CdHgZn2Se4 in P-42m by PET-OMAD-S (machine-learned potential) => elastic constant C$_{44}$ 29.15 GPa, Poisson's ratio ν$_{H}$ in the Hill approximation 0.333, aggregate compressional wave velocity V$_{P}$ 3.661 km/s, aggregate shear-wave velocity V$_{S}$ 1.832 km/s, Debye temperature derived from elastic moduli 208.5 K
Ca3Pt2Au in P4/mmm by MACE-MPA-0 (machine-learned potential) => elastic constant C$_{44}$ 31.52 GPa, Poisson's ratio ν$_{H}$ in the Hill approximation 0.320, aggregate compressional wave velocity V$_{P}$ 3.283 km/s, aggregate shear-wave velocity V$_{S}$ 1.688 km/s, Debye temperature derived from elastic moduli 200.5 K
rhombohedral ordered Ga$_{0.5}$Al$_{1.5}$PBi in R3m by N12 => elastic constant C$_{44}$ 26.75 GPa, Poisson's ratio ν$_{H}$ in the Hill approximation 0.280, aggregate compressional wave velocity V$_{P}$ 4.290 km/s, aggregate shear-wave velocity V$_{S}$ 2.371 km/s, Debye temperature derived from elastic moduli 267.9 K
Hg5S3SeTe in R3m by PET-OMat-S (machine-learned potential) => elastic constant C$_{44}$ 11.96 GPa, Poisson's ratio ν$_{H}$ in the Hill approximation 0.353, aggregate compressional wave velocity V$_{P}$ 2.857 km/s, aggregate shear-wave velocity V$_{S}$ 1.363 km/s, Debye temperature derived from elastic moduli 147.6 K
rhombohedral LiIrBiAsO$_{6}$ in R3 by DFT-PBEsol => elastic constant C$_{44}$ 36.34 GPa, ω$_{max}$(Γ) of the simulation cell 639.4 cm⁻¹, Poisson's ratio ν$_{H}$ in the Hill approximation 0.295, aggregate compressional wave velocity V$_{P}$ 4.426 km/s, aggregate shear-wave velocity V$_{S}$ 2.386 km/s, Debye temperature derived from elastic moduli 344.0 K
trigonal Ti$_{3}$Pt$_{3}$Sn$_{2}$Si in P3m1 by PET-OMat-S (machine-learned potential) => elastic constant C$_{44}$ 56.74 GPa, Poisson's ratio ν$_{H}$ in the Hill approximation 0.316, aggregate compressional wave velocity V$_{P}$ 4.836 km/s, aggregate shear-wave velocity V$_{S}$ 2.509 km/s, Debye temperature derived from elastic moduli 312.5 K
tetragonal PdNiSn in P4$_{2}$/mmc by PET-OMat-S (machine-learned potential) => elastic constant C$_{44}$ 47.79 GPa, Poisson's ratio ν$_{H}$ in the Hill approximation 0.387, aggregate compressional wave velocity V$_{P}$ 4.150 km/s, aggregate shear-wave velocity V$_{S}$ 1.784 km/s, Debye temperature derived from elastic moduli 230.6 K
cubic ScPdAuSn in F$\bar{4}$3m by DFT-HSE06 => elastic constant C$_{44}$ 58.36 GPa, Poisson's ratio ν$_{H}$ in the Hill approximation 0.418